Simulation summary

| Crystal | Case | Theory | Remark | Result |
|---|---|---|---|---|
| oxygen-vacancy–nitrogen complex near the interface of an amorphous Al2O3 film on amorphous In3GaZn2O8 | d_int = 2.6 Å (in a-In3GaZn2O8, from interface #1) | HSE06 | one site in one model; the glass itself may hold the carrier; the defect moves or rebonds away from this site; includes a wider rearrangement of the stack; an unsure charge correction; this method missed its lab check | (+5/+4) charge transition level above the VBM of amorphous In3GaZn2O8 1.69 eV |
| C_i near the a-HfO2/a-In3GaZn2O8 interface | 0.9 Å into the amorphous In3GaZn2O8 from interface 2, bonded to 3 O at charge +4, bonded to 1 In + 2 O at charge +2 | TASK | one site in one model; one charge is only metastable; the glass itself may hold the carrier; includes a wider rearrangement of the stack; not converged with the cell's size; its depth differs with its charge; the same calculation in HSE06 missed its lab check | (+4/+2) charge transition level above the VBM of amorphous In3GaZn2O8 2.55 eV |